DFT results

compound  symmetry  case  method  result
β-Si3N4  P63/m  Na on Si's site  HSE  0–0 transition energy for electron capture starting from charge state -2 3.36 eV; lattice relaxation energy for electron capture by the -2 charge state 1.18 eV; peak photon energy emitted if electron capture by the -2 charge state is radiative 2.18 eV; FWHM at room temperature of the luminescence from electron capture by a centre of charge -2 0.77 eV
ThSiSe(103) surface  I4/mmm  outermost layer a half-occupied layer of Si, subsurface Se  r²SCAN  specific surface energy 1.16 J/m²